DFT results

We ran r2SCAN meta-GGA on YRu2 (space group P63/mmc) and found that its unscreened intraband plasma energy is 3.96 eV, its lowest unscreened intraband plasma energy over electric-field directions is 3.76 eV, its lowest plasmon energy is 10.14 eV, its localized surface plasmon resonance quality factor −ε<sub>1</sub>/ε<sub>2</sub> at 633 nm is 0.22, its solar absorptance at zero transmittance is 35 % and its T<sub>vis</sub> of a 10 nm film is 14 %.

We ran r2SCAN meta-GGA on hexagonal HoV<sub>6</sub>Sn<sub>6</sub> (space group P6/mmm) and found that its unscreened intraband plasma energy is 2.04 eV, its lowest unscreened intraband plasma energy over electric-field directions is 1.78 eV, its lowest plasmon energy is 16.84 eV, its solar absorptance at zero transmittance is 47 %, its T<sub>vis</sub> of a 10 nm film is 30 % and its hyperbolic bandwidth is 0.00 eV.

We ran r2SCAN meta-GGA on trigonal Hf<sub>2</sub>S (space group P-3m1) and found that its unscreened intraband plasma energy is 3.49 eV, its lowest unscreened intraband plasma energy over electric-field directions is 3.02 eV, its lowest plasmon energy is 20.13 eV, its solar absorptance at zero transmittance is 49 %, its T<sub>vis</sub> of a 10 nm film is 22 % and its hyperbolic bandwidth is 0.00 eV.

We ran r2SCAN meta-GGA on monoclinic Y<sub>8</sub>IrIn<sub>2</sub> (space group C2/m) and found that its unscreened intraband plasma energy is 1.69 eV, its lowest unscreened intraband plasma energy over electric-field directions is 1.59 eV, its lowest plasmon energy is 12.45 eV, its localized surface plasmon resonance quality factor −ε<sub>1</sub>/ε<sub>2</sub> at 633 nm is 0.14, its solar absorptance at zero transmittance is 45 % and its T<sub>vis</sub> of a 10 nm film is 30 %.

We ran r2SCAN meta-GGA on rhombohedral ordered ScMg<sub>1.5</sub>Zn<sub>1.5</sub> (space group R3m) and found that its unscreened intraband plasma energy is 4.59 eV, its lowest unscreened intraband plasma energy over electric-field directions is 4.41 eV, its lowest plasmon energy is 12.54 eV, its localized surface plasmon resonance quality factor −ε<sub>1</sub>/ε<sub>2</sub> at 633 nm is 0.05, its solar absorptance at zero transmittance is 41 % and its T<sub>vis</sub> of a 10 nm film is 28 %.

We ran r2SCAN meta-GGA on monoclinic Mg<sub>3</sub>Zn<sub>4</sub>Ga<sub>2</sub> (space group C2/m) and found that its unscreened intraband plasma energy is 6.73 eV, its lowest unscreened intraband plasma energy over electric-field directions is 5.89 eV, its lowest plasmon energy is 12.72 eV, its solar absorptance at zero transmittance is 25 %, its T<sub>vis</sub> of a 10 nm film is 8 % and its hyperbolic bandwidth is 0.00 eV.

When tetragonal TiVMn<sub>2</sub> (space group P4/mmm) is calculated with r2SCAN meta-GGA, the unscreened intraband plasma energy is 4.81 eV, the lowest unscreened intraband plasma energy over electric-field directions is 4.70 eV, the lowest plasmon energy is 9.94 eV, the solar absorptance at zero transmittance is 42 %, the T<sub>vis</sub> of a 10 nm film is 25 % and the hyperbolic bandwidth is 0.00 eV.

When Pt5Ge2 (space group C2/c) is calculated with r2SCAN meta-GGA, the unscreened intraband plasma energy is 3.31 eV, the lowest unscreened intraband plasma energy over electric-field directions is 2.86 eV, the localized surface plasmon resonance quality factor −ε<sub>1</sub>/ε<sub>2</sub> at 633 nm is 0.19, the solar absorptance at zero transmittance is 39 %, the T<sub>vis</sub> of a 10 nm film is 21 % and the mean ε2 over 800–2500 nm (interband only, no Drude term) is 46.

When rhombohedral Rh<sub>3</sub>Tl<sub>2</sub>S<sub>2</sub> (space group R-3m) is calculated with r2SCAN meta-GGA, the unscreened intraband plasma energy is 2.96 eV, the lowest unscreened intraband plasma energy over electric-field directions is 2.87 eV, the lowest plasmon energy is 13.77 eV, the localized surface plasmon resonance quality factor −ε<sub>1</sub>/ε<sub>2</sub> at 633 nm is 0.22, the solar absorptance at zero transmittance is 49 % and the T<sub>vis</sub> of a 10 nm film is 36 %.

When cubic Ti<sub>3</sub>InN (space group Pm-3m) is calculated with r2SCAN meta-GGA, the unscreened intraband plasma energy is 0.96 eV, the solar absorptance at zero transmittance is 48 %, the T<sub>vis</sub> of a 10 nm film is 19 % and the mean ε2 over 800–2500 nm (interband only, no Drude term) is 32.

When tetragonal YAuSb<sub>2</sub> (space group P4/nmm) is calculated with r2SCAN meta-GGA, the unscreened intraband plasma energy is 4.80 eV, the lowest unscreened intraband plasma energy over electric-field directions is 2.68 eV, the lowest plasmon energy is 14.24 eV, the solar absorptance at zero transmittance is 41 %, the T<sub>vis</sub> of a 10 nm film is 18 % and the hyperbolic bandwidth is 0.05 eV.

We ran r2SCAN meta-GGA on orthorhombic Mg<sub>6</sub>In<sub>5</sub>Bi (space group Immm) and found that its unscreened intraband plasma energy is 7.63 eV, its lowest unscreened intraband plasma energy over electric-field directions is 7.12 eV, its lowest plasmon energy is 11.58 eV, its localized surface plasmon resonance quality factor −ε<sub>1</sub>/ε<sub>2</sub> at 633 nm is 1.1, its solar absorptance at zero transmittance is 18 % and its T<sub>vis</sub> of a 10 nm film is 17 %.

We ran r2SCAN meta-GGA on Pd2PtBi4 (space group R-3m) and found that its unscreened intraband plasma energy is 6.12 eV, its lowest unscreened intraband plasma energy over electric-field directions is 5.68 eV, its lowest plasmon energy is 13.60 eV, its localized surface plasmon resonance quality factor −ε<sub>1</sub>/ε<sub>2</sub> at 633 nm is 0.80, its solar absorptance at zero transmittance is 29 % and its T<sub>vis</sub> of a 10 nm film is 26 %.

We ran r2SCAN meta-GGA on tetragonal ordered TiIn<sub>0.2</sub>Ga<sub>0.8</sub> (space group P4/mmm) and found that its unscreened intraband plasma energy is 4.35 eV, its lowest unscreened intraband plasma energy over electric-field directions is 2.42 eV, its lowest plasmon energy is 15.07 eV, its solar absorptance at zero transmittance is 47 %, its T<sub>vis</sub> of a 10 nm film is 26 % and its hyperbolic bandwidth is 0.00 eV.

We ran r2SCAN meta-GGA on rhombohedral SrPt<sub>3</sub> (space group R-3m) and found that its unscreened intraband plasma energy is 3.33 eV, its lowest unscreened intraband plasma energy over electric-field directions is 2.32 eV, its localized surface plasmon resonance quality factor −ε<sub>1</sub>/ε<sub>2</sub> at 633 nm is 0.37, its solar absorptance at zero transmittance is 37 %, its T<sub>vis</sub> of a 10 nm film is 22 % and its hyperbolic bandwidth is 0.00 eV.

When tetragonal Ti<sub>3</sub>Ag (space group P4/nmm) is calculated with r2SCAN meta-GGA, the unscreened intraband plasma energy is 3.59 eV, the lowest unscreened intraband plasma energy over electric-field directions is 2.82 eV, the lowest plasmon energy is 11.35 eV, the localized surface plasmon resonance quality factor −ε<sub>1</sub>/ε<sub>2</sub> at 633 nm is 0.30, the solar absorptance at zero transmittance is 38 % and the T<sub>vis</sub> of a 10 nm film is 23 %.

When tetragonal Co<sub>2</sub>MnSi (space group P4/mmm) is calculated with r2SCAN meta-GGA, the unscreened intraband plasma energy is 3.90 eV, the lowest unscreened intraband plasma energy over electric-field directions is 3.82 eV, the lowest plasmon energy is 19.58 eV, the solar absorptance at zero transmittance is 50 %, the T<sub>vis</sub> of a 10 nm film is 24 % and the hyperbolic bandwidth is 0.00 eV.

We ran r²SCAN+rVV10 on Tl2RhBr6 (space group Fm-3m) and found that its unscreened intraband plasma energy is 1.30 eV, its lowest plasmon energy is 12.38 eV, its solar absorptance at zero transmittance is 80 %, its T<sub>vis</sub> of a 10 nm film is 72 % and its mean ε2 over 800–2500 nm (interband only, no Drude term) is 1.6.

We ran r2SCAN meta-GGA on tetragonal SrMgPdSn<sub>2</sub> (space group P4/nmm) and found that its unscreened intraband plasma energy is 4.34 eV, its lowest unscreened intraband plasma energy over electric-field directions is 3.42 eV, its lowest plasmon energy is 11.76 eV, its solar absorptance at zero transmittance is 42 %, its T<sub>vis</sub> of a 10 nm film is 35 % and its hyperbolic bandwidth is 0.00 eV.

When tetragonal Sc<sub>2</sub>MgPd<sub>2</sub> (space group P4/mbm) is calculated with r2SCAN meta-GGA, the unscreened intraband plasma energy is 3.93 eV, the lowest unscreened intraband plasma energy over electric-field directions is 2.63 eV, the lowest plasmon energy is 11.66 eV, the localized surface plasmon resonance quality factor −ε<sub>1</sub>/ε<sub>2</sub> at 633 nm is 0.51, the solar absorptance at zero transmittance is 37 % and the T<sub>vis</sub> of a 10 nm film is 36 %.

When orthorhombic UB<sub>2</sub>C is calculated with r2SCAN meta-GGA, the unscreened intraband plasma energy is 2.72 eV, the lowest unscreened intraband plasma energy over electric-field directions is 1.68 eV, the lowest plasmon energy is 18.44 eV, the solar absorptance at zero transmittance is 49 %, the T<sub>vis</sub> of a 10 nm film is 28 % and the hyperbolic bandwidth is 0.00 eV.

When hexagonal CaScB<sub>4</sub> (space group P6/mmm) is calculated with r2SCAN meta-GGA, the unscreened intraband plasma energy is 3.95 eV, the lowest unscreened intraband plasma energy over electric-field directions is 1.41 eV, the lowest plasmon energy is 18.16 eV, the solar absorptance at zero transmittance is 55 %, the T<sub>vis</sub> of a 10 nm film is 41 % and the hyperbolic bandwidth is 0.44 eV.

We ran r2SCAN meta-GGA on BaAg2InSn (space group Imm2) and found that its unscreened intraband plasma energy is 4.10 eV, its lowest unscreened intraband plasma energy over electric-field directions is 3.48 eV, its lowest plasmon energy is 10.35 eV, its solar absorptance at zero transmittance is 45 %, its T<sub>vis</sub> of a 10 nm film is 19 % and its hyperbolic bandwidth is 0.00 eV.

We ran r2SCAN meta-GGA on hexagonal Mg<sub>14</sub>CuBi (space group P-6m2) and found that its unscreened intraband plasma energy is 4.70 eV, its lowest unscreened intraband plasma energy over electric-field directions is 4.44 eV, its lowest plasmon energy is 11.36 eV, its localized surface plasmon resonance quality factor −ε<sub>1</sub>/ε<sub>2</sub> at 633 nm is 1.7, its solar absorptance at zero transmittance is 16 % and its T<sub>vis</sub> of a 10 nm film is 19 %.

When monoclinic Ag<sub>3</sub>Bi<sub>4</sub>S<sub>8</sub> (space group C2/m) is calculated with r2SCAN meta-GGA, the unscreened intraband plasma energy is 2.21 eV, the lowest unscreened intraband plasma energy over electric-field directions is 1.93 eV, the lowest plasmon energy is 17.40 eV, the solar absorptance at zero transmittance is 58 %, the T<sub>vis</sub> of a 10 nm film is 28 % and the hyperbolic bandwidth is 0.00 eV.

We ran r2SCAN meta-GGA on tetragonal TiNi<sub>2</sub>ZnAl<sub>4</sub> (space group I4/mmm) and found that its unscreened intraband plasma energy is 3.86 eV, its lowest unscreened intraband plasma energy over electric-field directions is 3.23 eV, its lowest plasmon energy is 16.99 eV, its solar absorptance at zero transmittance is 46 %, its T<sub>vis</sub> of a 10 nm film is 24 % and its hyperbolic bandwidth is 0.00 eV.

We ran r2SCAN meta-GGA on tetragonal Ti<sub>3</sub>NiRu<sub>2</sub> (space group P4/mmm) and found that its unscreened intraband plasma energy is 3.11 eV, its lowest unscreened intraband plasma energy over electric-field directions is 2.84 eV, its lowest plasmon energy is 13.22 eV, its solar absorptance at zero transmittance is 45 %, its T<sub>vis</sub> of a 10 nm film is 16 % and its hyperbolic bandwidth is 0.00 eV.

When orthorhombic TiV<sub>5</sub>W<sub>6</sub> (space group Immm) is calculated with r2SCAN meta-GGA, the unscreened intraband plasma energy is 6.62 eV, the lowest unscreened intraband plasma energy over electric-field directions is 6.18 eV, the lowest plasmon energy is 16.22 eV, the solar absorptance at zero transmittance is 35 %, the T<sub>vis</sub> of a 10 nm film is 18 % and the hyperbolic bandwidth is 0.00 eV.

When orthorhombic Sr<sub>2</sub>NiAuIn<sub>4</sub> (space group Amm2) is calculated with r2SCAN meta-GGA, the unscreened intraband plasma energy is 4.18 eV, the lowest unscreened intraband plasma energy over electric-field directions is 3.59 eV, the lowest plasmon energy is 10.95 eV, the solar absorptance at zero transmittance is 41 %, the T<sub>vis</sub> of a 10 nm film is 23 % and the hyperbolic bandwidth is 0.00 eV.

When Tb2Ni2Zn (space group Immm) is calculated with r2SCAN meta-GGA, the unscreened intraband plasma energy is 3.86 eV, the lowest unscreened intraband plasma energy over electric-field directions is 2.96 eV, the lowest plasmon energy is 13.54 eV, the solar absorptance at zero transmittance is 40 %, the T<sub>vis</sub> of a 10 nm film is 22 % and the hyperbolic bandwidth is 0.00 eV.

When orthorhombic La<sub>3</sub>Zn<sub>8</sub>In<sub>3</sub> (space group Immm) is calculated with r2SCAN meta-GGA, the unscreened intraband plasma energy is 3.50 eV, the lowest unscreened intraband plasma energy over electric-field directions is 2.53 eV, the lowest plasmon energy is 12.34 eV, the localized surface plasmon resonance quality factor −ε<sub>1</sub>/ε<sub>2</sub> at 633 nm is 0.39, the solar absorptance at zero transmittance is 35 % and the T<sub>vis</sub> of a 10 nm film is 21 %.

When orthorhombic Ti<sub>5</sub>Ga<sub>2</sub>Si<sub>2</sub> (space group Cmce) is calculated with r2SCAN meta-GGA, the unscreened intraband plasma energy is 2.39 eV, the lowest unscreened intraband plasma energy over electric-field directions is 1.45 eV, the lowest plasmon energy is 17.43 eV, the solar absorptance at zero transmittance is 46 %, the T<sub>vis</sub> of a 10 nm film is 23 % and the hyperbolic bandwidth is 0.00 eV.